First-principles data

cubic CrAl7 in Fm-3m, He_i^0, 32-atom simulation cell, Al-rich chemical potentials / PBEsol / formation energy: 2.6 eV
tetragonal SnSi9 in I-4, V_Si^0 (site 2 of 3), 30-atom simulation cell, Sn-rich chemical potentials / MS1 (remark: doubtful: it includes the strain energy of another functional's geometry) / formation energy: 3.7 eV
tetragonal Mg14InSn in P4/mmm, Mg_i^0, 32-atom supercell, referenced to the pure elements / HSE06 (remark: doubtful: it includes the strain energy of another functional's geometry) / formation energy: 2.1 eV
trigonal MgZnMo2N4 in P-3m1, V_N^0 (next to 3 Mg and 3 Mo), 32-atom supercell, referenced to the pure elements / r2SCAN / formation energy: 3.7 eV
trigonal Pb4Cd2Se5Te in P-3m1, V_Pb^0 (site 2 of 2), 36-atom supercell, referenced to the pure elements / PBEsol / formation energy: 1.9 eV
hexagonal SrRhAs in P63/mmc, As_i^0, 24-atom supercell, referenced to the pure elements / r2SCAN / formation energy: 0.3 eV
rhombohedral Y3Sc2In2N7 in R3m, H_i^0, 42-atom supercell, referenced to the pure elements / TM (remark: doubtful: it includes the strain energy of another functional's geometry) / formation energy: 1.0 eV
monoclinic CsKSe5 in Cm, V_Cs^0, 28-atom supercell, referenced to the pure elements / HSE06 (remark: doubtful: it includes the strain energy of another functional's geometry) / formation energy: 2.9 eV
YInI6, V_Y^0 in a sheet, 32-atom supercell, referenced to the pure elements / HSE06 / formation energy: 8.9 eV
Ta2Te2Se, V_Te^0 (site 1 of 2) in a sheet, 30-atom supercell, referenced to the pure elements / r2SCAN / formation energy: 2.6 eV
rhombohedral Ba2La2NiTe2O12 in R-3, V_La^0, 38-atom supercell, referenced to the pure elements / HSE06 (remark: doubtful: it includes the strain energy of another functional's geometry) / formation energy: 15.1 eV
silver tetrachloroaurate, V_Cl^0 (2-fold site) in a sheet, 36-atom supercell, referenced to the pure elements / SevenNet-l3i5 (machine-learned potential) / formation energy: 0.9 eV